Computed values

When the (100) face of CoPd (Pmmn) (film 6.6 angstroms in thickness) is calculated with optB88-vdW, the total magnetic moment per atom is 1.10 μ_B/atom. When the (10-10) face of ordered Ge0.75Si0.25 (P6_3mc) (H-terminated 13.6 Å slab) is calculated with rSCAN, the IP is 4.52 eV. As measured, Ni (Fm-3m) has a mean surface energy of 2.28 J/m². When the (110) face of Ni (nickel) (film 11.2 angstroms in thickness) is calculated with MEAM (force field), the surface energy per unit area is 2.18 J/m². When In2AlPAs2 (Cm) is calculated with PBE, the min. optical phonon freq. at Γ (imag. as negative) is 59.15 cm-1.